Simulation summary

compound, space group, functional, remark, result
CuMoC₂O₄NH₅, P1̄, DFT-r2SCAN, -, electron mass (at 8° from c) 10 m_e; electron mass (at 18° from b) 24 m_e
ZrPd₅, C2/m, DFT-r2SCAN, -, field gradient Vzz (Zr) 2.80 ×10²¹ V/m²; field gradient's asymmetry (Zr) 0.29; quadrupole coupling size (Zr) 11.9 MHz; highest NQR line (Zr) 3.52 MHz
SnRuS, P2₁/c, DFT-r2SCAN, -, interband ε2 (0.5 eV) 75; interband ε2 (0.75 eV) 36; interband ε2 (1 eV) 24; interband ε2 (1.25 eV) 17; interband ε2 (1.5 eV) 11; interband ε2 (2 eV) 14
CmTeI, Pmmn, r2SCAN+rVV10, -, theoretical band gap with spin-orbit coupling 1.60 eV
ZnNiRhO₄, Imma, DFT-HSE06, -, theoretical band gap 0.0 eV
La₆Zr₈F₄₇, C2, DFT-r2SCAN, -, largest spin moment within a sphere 0.24 μB; mean spin splitting in the top 1 eV of filled states 0.001 eV; mean spin splitting in the bottom 1 eV of empty states 0.003 eV; largest spin polarisation of a current 65 %; best other order less best altermagnet -0.4 meV per magnetic atom
K2TbScTe4, P2/m, DFT-HSE06, 4f levels left out, theoretical least direct gap 1.68 eV; theoretical band gap with spin-orbit coupling 1.39 eV; theoretical least direct gap with spin-orbit coupling 1.39 eV
Fr₂YbAgCl₆, Fm3̄m, r2SCAN+rVV10, -, energy above hull 0.0 meV/atom; density 5.26 g/cm³
Ho₂SiO₄Se, Pbcm, DFT-r2SCAN, -, nearest neighbours (Si–O) 1.63 Å; nearest neighbours (Ho–O) 2.32 Å; nearest neighbours (Ho–Se) 2.86 Å
NaCuGaF₆, P3̄1c, DFT-r2SCAN, -, energy above hull 18 meV/atom; cohesive energy 4.03 eV/atom; density 4.00 g/cm³
CaHfCu2, P4/mmm, DFT-r2SCAN, -, states at Fermi level with spin-orbit coupling 0.62 per eV per atom; cohesive energy with spin-orbit coupling 4.04 eV/atom
Co₂Ni₃Cu, P3̄m1, DFT-r2SCAN, -, nearest neighbours (Ni–Ni) 2.45 Å; nearest neighbours (Co–Ni) 2.46 Å; nearest neighbours (Ni–Cu) 2.47 Å
Ga₂GeSe₆, C2/c, r2SCAN+rVV10, -, energy of formation -0.4 eV/atom
PbMgNpO₆, P3̄1c, DFT-r2SCAN, -, "electrons per atom (filled shells, Pb 6s) 1.0; band centre from the valence band top (filled shells, Pb 6s) -7.47 eV; electrons per atom (filled shells, Pb 6p) 0.8; band centre from the valence band top (filled shells, Pb 6p) -4.16 eV; electrons per atom (filled shells, Np 6d) 1.6; band centre from the valence band top (filled shells, Np 6d) -3.78 eV"
AgGa₂AsSe₂, I4̄m2, r2SCAN+rVV10 shifted to the HSE06 gap, -, theoretical onset above band gap 0.03 eV; onset of direct absorption at 10 per μm 2.19 eV; direct absorption at 589 nm 7.4 per μm; efficiency of an ideal solar cell 0.5 μm thick by direct absorption 28.4 %
CsKGa₂Cl₈, R3̄, r2SCAN+rVV10, -, electron mass (in the ab plane) 0.59 m_e; electron mass (along c) 0.71 m_e
C₁₅H₁₄N₂O₃, C2/c, r2SCAN+rVV10, -, "electrons per atom (filled shells, N 2p) 3.2; band centre from the valence band top (filled shells, N 2p) -5.91 eV"
C7H15NO3, P21, r2SCAN+rVV10, -, elastic constant (C11) 30.2 GPa; elastic constant (C12) 12.4 GPa; elastic constant (C13) 16.6 GPa; elastic constant (C22) 18.8 GPa; elastic constant (C23) 8.7 GPa; elastic constant (C33) 30.7 GPa
SrPdPt2Si2, P-3m1, DFT-r2SCAN, "metallic, and in good metals electrons carry most of the heat", bulk over shear modulus 2.59; longitudinal sound speed 4.27 km/s; transverse sound speed 2.15 km/s; mean sound speed 2.41 km/s; Debye temperature 271 K; minimum lattice thermal conductivity 0.68 W/(m K)
LaRhGe, P21/c, DFT-r2SCAN, -, width of hyperbolic range 0.00 eV; mean interband ε2 from 800 to 2500 nm 38
Sr₂MnHfO₆, P4/mmm, DFT-HSE06, -, sizes of the largest moments within atomic spheres (Mn) 2.59 μB
Y₂AuIn, P4/mmm, DFT-r2SCAN, -, interband ε2 (0.5 eV) 32; interband ε2 (0.75 eV) 21; interband ε2 (1 eV) 20; interband ε2 (1.25 eV) 24; interband ε2 (1.5 eV) 25; interband ε2 (2 eV) 17
Ca₆AsP₂Cl₃, C2/m, DFT-HSE06, -, theoretical band gap 2.2 eV
Zr2Pd2Au, Cmcm, DFT-r2SCAN, -, absorption of a small sphere in water (400 to 700 nm) 13 μm²/μm³; absorption of a small sphere in water (700 to 1350 nm) 7.4 μm²/μm³